{"formula": "O vacancy near the interface of SiO2 on the (0001) and (000-1) faces of 4H-SiC", "case": "0.7 Å into the amorphous SiO2 from interface 2, the C face, (000-1), of 4H-SiC against SiO2, at a site bonded to 1 C + 1 Si", "xc": "TASK", "remark": "one site in one model; one charge is only metastable; the same calculation in HSE06 missed its lab check", "(+1/0) charge transition level above the VBM of 4H-SiC [eV]": -0.74, "(0/-1) charge transition level above the VBM of 4H-SiC [eV]": 3.55}